First-principles data

the gas-phase reaction InBr3(OH2) → InBr3 + H2O was studied in PBE0-D3(BJ), where its In-O bond length to the leaving ligand in the reactant equals 2.314 Å, its total Mayer-Wiberg bond order to the leaving ligand equals 0.26, its relaxed bond force constant k_relaxed for the bond that dissociates equals 66 N/m, its Q_Bader(L), L = leaving ligand, reactant geometry equals 0.06 e and its De (frozen fragment geometries) equals 82 kJ mol⁻¹.
Within PBE0-D3(BJ), the gas-phase reaction In(dmamp)3 → In(dmamp)2 + dmamp (dmamp: 1-dimethylamino-2-methyl-2-propoxo) is found to have an In-O bond length to the leaving ligand in the reactant of 2.049 Å, an In-N bond length to the leaving ligand in the reactant of 2.551 Å, a total Mayer-Wiberg bond order to the leaving ligand of 0.85, a Q_Bader(L), L = leaving ligand, reactant geometry of -0.62 e and a De (frozen fragment geometries) of 385 kJ mol⁻¹.
the gas-phase reaction In(dmae) → In + dmae (dmae: 2-dimethylaminoethoxo) was studied in PBE0-D3(BJ), where its In-O bond length to the leaving ligand in the reactant equals 2.074 Å, its In-N bond length to the leaving ligand in the reactant equals 2.593 Å, its total Mayer-Wiberg bond order to the leaving ligand equals 0.99, its Q_Bader(L), L = leaving ligand, reactant geometry equals -0.67 e and its De (frozen fragment geometries) equals 401 kJ mol⁻¹.
Within PBE0-D3(BJ), the gas-phase reaction In(OH) → In + OH is found to have an In-O bond length to the leaving ligand in the reactant of 2.022 Å, a total Mayer-Wiberg bond order to the leaving ligand of 0.86, a relaxed bond force constant k_relaxed for the bond that dissociates of 235 N/m, a Q_Bader(L), L = leaving ligand, reactant geometry of -0.71 e and a De (frozen fragment geometries) of 401 kJ mol⁻¹.
Within PBE0-D3(BJ), the gas-phase reaction InMe3(OMe2) → InMe3 + Me2O is found to have an In-O bond length to the leaving ligand in the reactant of 2.446 Å, a total Mayer-Wiberg bond order to the leaving ligand of 0.22, a relaxed bond force constant k_relaxed for the bond that dissociates of 38 N/m, a Q_Bader(L), L = leaving ligand, reactant geometry of 0.03 e and a De (frozen fragment geometries) of 56 kJ mol⁻¹.
Within PBE0-D3(BJ), the gas-phase reaction InF(OH)2 → InF(OH) + OH is found to have an In-O bond length to the leaving ligand in the reactant of 1.958 Å, a total Mayer-Wiberg bond order to the leaving ligand of 0.85, a relaxed bond force constant k_relaxed for the bond that dissociates of 329 N/m, a Q_Bader(L), L = leaving ligand, reactant geometry of -0.58 e and a De (frozen fragment geometries) of 343 kJ mol⁻¹.
Within PBE0-D3(BJ), the gas-phase reaction InCl(OiPr)2 → InCl(OiPr) + OiPr is found to have an In-O bond length to the leaving ligand in the reactant of 1.976 Å, a total Mayer-Wiberg bond order to the leaving ligand of 0.78, a relaxed bond force constant k_relaxed for the bond that dissociates of 287 N/m, a Q_Bader(L), L = leaving ligand, reactant geometry of -0.59 e and a De (frozen fragment geometries) of 293 kJ mol⁻¹.
the gas-phase reaction In(OMe)3 → In(OMe)2 + OMe was studied in PBE0-D3(BJ), where its In-O bond length to the leaving ligand in the reactant equals 1.973 Å, its total Mayer-Wiberg bond order to the leaving ligand equals 0.78, its relaxed bond force constant k_relaxed for the bond that dissociates equals 299 N/m, its Q_Bader(L), L = leaving ligand, reactant geometry equals -0.61 e and its De (frozen fragment geometries) equals 281 kJ mol⁻¹.
the gas-phase reaction InCl2(OAc) → InCl2 + OAc was studied in PBE0-D3(BJ), where its In-O bond length to the leaving ligand in the reactant equals 2.170 Å, its total Mayer-Wiberg bond order to the leaving ligand equals 0.76, its Q_Bader(L), L = leaving ligand, reactant geometry equals -0.63 e and its De (frozen fragment geometries) equals 395 kJ mol⁻¹.
the gas-phase reaction InCl2(dmae) → InCl2 + dmae (dmae: 2-dimethylaminoethoxo) was studied in PBE0-D3(BJ), where its In-O bond length to the leaving ligand in the reactant equals 2.012 Å, its In-N bond length to the leaving ligand in the reactant equals 2.297 Å, its total Mayer-Wiberg bond order to the leaving ligand equals 1.02, its Q_Bader(L), L = leaving ligand, reactant geometry equals -0.50 e and its De (frozen fragment geometries) equals 402 kJ mol⁻¹.
the gas-phase reaction InBr3(thf) → InBr3 + THF (thf: tetrahydrofuran) was studied in PBE0-D3(BJ), where its In-O bond length to the leaving ligand in the reactant equals 2.241 Å, its total Mayer-Wiberg bond order to the leaving ligand equals 0.30, its relaxed bond force constant k_relaxed for the bond that dissociates equals 88 N/m, its Q_Bader(L), L = leaving ligand, reactant geometry equals 0.08 e and its De (frozen fragment geometries) equals 119 kJ mol⁻¹.
the gas-phase reaction InCl2(OSiMe3) → InCl2 + OSiMe3 was studied in PBE0-D3(BJ), where its In-O bond length to the leaving ligand in the reactant equals 1.945 Å, its total Mayer-Wiberg bond order to the leaving ligand equals 0.80, its relaxed bond force constant k_relaxed for the bond that dissociates equals 336 N/m, its Q_Bader(L), L = leaving ligand, reactant geometry equals -0.60 e and its De (frozen fragment geometries) equals 353 kJ mol⁻¹.